Q: What does r2SCAN ΔSCF on r2SCAN+rVV10 geometries give for a surface Mg atom (bonded to 5 O, and to I of the adsorbate; level with the adsorbate-free surface's top heavy atom; one of 2 alike) beside intact adsorbed SiH2I2 on clean MgO(100) (coverage = 0.71/nm2) (remark: its lab check passed, but had no case like this; its calibration, in a metal, may not carry over)?
A: The core-level Mg 2p3/2 binding energy (from the vacuum level of the adsorbate-free surface, calibrated to one measured line) is 53.85 eV.